DFT results

Calculations on the recoil ejection of Si(OH) from the surface of Si(111), with one OH on each top Si atom (kick along the outward normal to the group Si(OH) as a whole, which has 3 Si-Si bonds to the surface and whose Si lies 2.15 Å below the highest atom, 1.15 nm² cell at 0 K) with DFT-r2SCAN (remark: this method missed its lab check on differences between elements' cohesive energies) yield an unrelaxed removal energy of neutral Si(OH) (all atoms fixed) of 6.11 eV.